According to r2SCAN+rVV10, Sr2C13O2 in P321, No. 150 has a heat of formation of -0.61 eV atom⁻¹. According to PBE0, Lu8InAl7O24 in P-1 has a net spin moment of 0.00 μB/atom. At the r2SCAN+rVV10 level, AgMgPS4 in Pc shows a shear modulus of 15 GPa and a modulus of elasticity in tension of 40 GPa. At the r2SCAN meta-GGA level, MnB3 (manganese boride) in C2/m, No. 12 shows an average volume per atom of 7.6 Å3/atom.